formula	system	theory	remark	water coverage [H2O per nm²]
the (011) surface of polar orthorhombic (Pca21) ZrO2	polar axis c, with water at a chemical potential of -1.5 eV from a free molecule's energy at 0 K, lowest termination found, mean of both sides, with H⁺ taken off on the polarization's positive face and H⁺ added on its negative one	r²SCAN+rVV10	not checked against measurements	2.6
o-Hf₀.₅Zr₀.₅O₂(100) surface (polar Pca21 phase)	polar axis c, with water at a chemical potential of -1.0 eV from a free molecule's energy at 0 K, lowest termination found	r²SCAN+rVV10	not checked against measurements	3.9